Computed values

## RhZnGe (space group I4/mmm)
DFT (r2SCAN) results
unscreened Drude plasma energy: 3.44 eV
lowest principal unscreened plasma frequency: 2.06 eV
lowest plasmon energy: 18.51 eV
solar absorptance of an opaque sample: 48 %
daylight transmission at 10 nm thickness: 20 %
hyperbolic bandwidth: 0.00 eV

## strontium ye'elimite (Sr4Al6O12(SO4)) (space group I-43m)
DFT (r2SCAN) results
electron effective mass for density of states calculations: 0.47 m_0
effective density of states for electrons at room temperature: 8.2e+18 cm^-3
energy offset of the second conduction band from the first: 2.08 eV
hole effective mass mh*: 21 m_0
m*_DOS,h: 26 m_0
VB effective density of states at room temperature: 3.3e+21 cm^-3